Calculated properties

r2SCAN+U gives triclinic FeNbF6 (iron niobium fluoride) (P-1, No. 2) a local magnetic moment on Fe of 3.45 μB and a local magnetic moment on Nb of -0.48 μB.
r²SCAN gives tetragonal La2PdO5 (lanthanum palladium oxide) (I4/m, No. 87) a local magnetic moment on Pd of 0.66 μB.